Calculated properties

- adsorbed Cu monomer at a type-B step (triangular microfacet) on Al(111): r2SCAN+rVV10 (remark: this method missed its lab check on metal adatoms) adsorption energy at the step's foot, from the free atom (negative if bound) -3.985 eV
- single Mo adatom at an A step (with a square microfacet) of Ru(0001): PBEsol (remark: the same calculation in r2SCAN+rVV10 missed its lab check on metal adatoms) adsorption energy at the step's foot, from the free atom (negative if bound) -7.073 eV
- single Rh adatom at an Ni-substituted B-type step of Rh(111), with every second edge atom replaced by Ni: PBEsol (remark: the same calculation in r2SCAN+rVV10 missed its lab check on metal adatoms; functionals disagree on its spin; the added element's arrangement is assumed) adsorption energy at the step's foot, from the free atom (negative if bound) -5.914 eV
- lone copper adatom at an A step on Cu(111) whose edge has bismuth in every second site: r2SCAN+rVV10 (remark: this method missed its lab check on metal adatoms; the adatom is metastable, as it's lower once it enters or rearranges the surface; the added element's arrangement is assumed) adsorption energy at the step's foot, from the free atom (negative if bound) -3.625 eV
- a single Pt adatom at a close-packed step of Mo(110): PBEsol (remark: the same calculation in r2SCAN+rVV10 missed its lab check on metal adatoms) adsorption energy at the step's foot, from the free atom (negative if bound) -7.334 eV
- a single Ir adatom at a B step (with a triangular microfacet), with Cu in every second site of its edge, of Ir(111): r2SCAN+rVV10 (remark: this method missed its lab check on metal adatoms; the adatom is metastable, as it's lower once it enters or rearranges the surface; the program warned about an electronic state; the added element's arrangement is assumed) adsorption energy at the step's foot, from the free atom (negative if bound) -6.448 eV